Computed values

compound & symmetry & case & method & result \\
\hline
Cu & Fm-3m & adsorbed atomic Cl on the (111) surface, unreconstructed, with the A step (close-packed, with a square microfacet), on the vicinal (557) surface with terraces 12.4 Å wide, one Cl per 7.6 Å of step, with Cl in the terrace's middle, in an fcc hollow, bonded to 3 Cu of the terrace & PBEsol & height relative to the unrelaxed terrace 1.80 Å; closest Cl-Cu contact 2.33 Å \\
Rh & Fm-3m & adsorbed atomic O on the (111) surface, unreconstructed, with the A step (close-packed, with a square microfacet), on the vicinal (557) surface with terraces 13.1 Å wide, one O per 8.0 Å of step, with O in the terrace's middle, in an hcp hollow, bonded to 3 Rh of the terrace & PBEsol & height relative to the unrelaxed terrace 1.19 Å; closest O-Rh contact 1.97 Å \\
Mo & Im-3m & solute Mn on the (110) surface, unreconstructed, with the step along [1-11], on the vicinal (5 4 -1) surface with terraces 11.5 Å wide, one Mn per 8.1 Å of step, with Mn as an adatom on the terrace & PBEsol & height relative to the unrelaxed terrace 1.82 Å; closest Mn-Mo contact 2.46 Å \\
Ru & P63/mmc & adsorbed atomic O on the (0001) surface, unreconstructed, with the B step (close-packed, with a triangular microfacet), on the vicinal (01-19) surface with terraces 10.5 Å wide on average, between A and B steps in turn, one O per 8.1 Å of step, with O in the terrace's middle, in an fcc hollow, bonded to 3 Ru of the terrace & PBEsol & height relative to the unrelaxed terrace 1.34 Å; closest O-Ru contact 2.01 Å \\